## intermetallic Ni3InAl2, (110)-oriented film, slab thickness of about 8 Å, indexed in the ordered cell, Al atoms nearest the surface replaced with Mg
r2SCAN results
work function φ: 4.19 eV

## Mg5Pt6In (Immm)
r2SCAN results
density of states within about 0.4 eV of the Fermi energy: 0.212 states/eV per atom

## C1 Si13 (Imm2), neutral interstitial Si, 28 atoms per supercell
rMS-RPBEl results
computed ε(lowest unoccupied) − ε(highest occupied): 0.000 eV

## PdAuSnBi (P3m1)
SCAN+rVV10 results
density of states within about 0.2 eV of the Fermi energy: 0.402 states/eV per atom
Fermi velocity averaged over the Fermi surface: 9.234 10⁵ m/s

## intermetallic Ag5Sn, (010)-oriented film, parent-cubic {110} orientation, thickness of about 9 Å, with replacement of the outermost silver by gold
HISS results
work function φ: 4.52 eV

## Br1 Ca1 O1, Te-on-Br substitution in a sheet, 1 in every 8 substituted
r2SCAN+rVV10 results
computed largest E_g near the Fermi energy: 0.739 eV
computed ε(lowest unoccupied) − ε(highest occupied): 0.189 eV

## Bi5 S3 Sb1 Te6, two-dimensional (2D) nanosheet
MS0 results
computed largest E_g near the Fermi energy: 0.773 eV
computed ε(lowest unoccupied) − ε(highest occupied): 0.773 eV

## intermetallic Mg5HfAg4 (1 1 0) (P4/mmm), 6.7 Å thick
PBEsol results
surface formation energy: 1.06 J m⁻²